First-principles data

r2SCAN+rVV10 gives a C atom (in CH3; bonded to 3 H, and to Ir of the surface) of the adsorbed product of the step InMe3 → InMe2* + Me* on bare Ir(111) (coverage 0.98 per nm²) (remark: the product may have lower forms) a C-H bond distance of 1.09 Å, a distance from adsorbate C to the bonded surface Ir atom of 2.11 Å and a vertical position with respect to the top non-H surface atom prior to adsorption of 2.2 Å.